Computed values

When substitutional C on the Ge site at the (111) intrinsic stacking fault in Ge in Fd-3m (charge 0, relative to its site in the bulk) is calculated with HSE06 on r²SCAN geometries (VASP) (remark: not checked against measurements), the site energy ΔE in a hexagonal (ABA) stacking environment, 0.4 Å from the central plane of the planar defect is 0.027 eV, the site energy ΔE in a hexagonal (ABA) stacking environment, 2.9 Å from the central plane of the planar defect is 0.052 eV and the site energy ΔE in a cubic (ABC) stacking environment, 3.7 Å from the central plane of the planar defect is -0.008 eV. We ran r²SCAN+rVV10 on a single He atom interacting with a perfect free-standing monolayer of 1H-WSe2 (at the transition state for passing through) (remark: the top may be in a higher spin state) and found that its perpendicular distance to the sheet mid-plane is 0.72 Å, its AIM atomic charge q(He) is -0.12 e, its nearest-neighbour He(guest)–W(sheet) separation is 1.84 Å, its average in-plane displacement of the opening's nearest atoms away from the guest is 0.13 Å, its largest sheet-atom displacement is 0.23 Å and its deformation energy E_def of the sheet is 0.99 eV. We ran HSE06 hybrid DFT on a near-interface oxygen vacancy at SiO2/4H-SiC(1-100) (1.2 Å into the amorphous SiO2 from interface 2, at a site bonded to 2 Si) (remark: one site in one model; a metastable level; this method missed its lab check) and found that its thermodynamic charge-state transition energy (+2/+1) measured from the valence band top of 4H-SiC is 0.22 eV, its E_C − E(+2/+1) for 4H-SiC is 2.91 eV, its +2/+1 trap level above the valence band edge of amorphous SiO2 is 2.69 eV, its thermodynamic transition level (+2/+1), energy below the conduction band minimum of amorphous SiO2 is 4.78 eV, its thermodynamic charge-state transition energy (+1/0) measured from the valence band top of 4H-SiC is 0.07 eV and its E_C − E(+1/0) for 4H-SiC is 3.07 eV. We ran harmonic transition-state theory on rev-vdW-DF2 on the elementary step Mo(NH2)Br* → Mo(HBr)(NH)* on β-Mo2N(001) with Mo/N termination (remark: this method missed its lab check on barriers; only an estimate, as no saddle converged) and found that its log10 k_r (s⁻¹) for the reverse reaction at 300 °C is 12.0. We ran rev-vdW-DF2 on the elementary step CHOH* + * → HCO* + H* on Al3Ta(110) with Al termination and found that its oxygen-hydrogen distance in the activated complex (bond being broken) is 1.30 Å, its modulus of the imaginary harmonic frequency of the transition structure on a rigid slab is 1423 cm⁻¹, its net charge on the adsorbate at the saddle point (Bader partitioning) is -1.55 e and its zero-point energy correction to the forward activation energy is -0.17 eV. We ran B2GP-PLYP-D3(BJ)//ωB97X-D3(BJ) on the gas-phase dissociative ionization e⁻ + IrCp(CO) → IrCp⁺ + CO + 2 e⁻ (remark: not checked against measurements; a ground state's spin is unsure) and found that its 0 K thermochemical limit for the reaction is 9.44 eV. We ran ωB97X-D3(BJ) on the gas-phase ligand exchange Mo(CH2CHCH2)Cp(CO)2 + AlH3 → MoHCp(CO)2 + AlH2(CH2CHCH2) and found that its length of the newly formed Mo–H bond in the first product is 1.67 Å, its Mo–H Mayer bond order in the first product (new bond) is 0.80, its Hirshfeld charge q(Mo) in the first product is 0.36 e, its Al–C internuclear separation for the new bond in the second-listed product is 2.01 Å, its Mayer bond order of the new Al-C bond in the second product is 1.56 and its net charge on Al in the second product from Hirshfeld population analysis is 0.39 e. We ran HSE06 hybrid DFT on N on O's site next to Si on Hf's site in monoclinic HfO2 in P21/c (in its lowest form at each charge) (remark: not checked against measurements) and found that its trace of the relaxation volume tensor for q = +3, E_F at the VBM is -1.7 Å³, its relaxation volume for q = +3, E_F at the CBM is -1.5 Å³, its formation energy shift per percent of tensile biaxial (001) strain, q = +3, at E_F = E_V is -25 meV/% and its slope of defect formation energy vs. tensile strain, uniaxial stress along [100], charge +3, Fermi level at the valence band edge is -1 meV/%.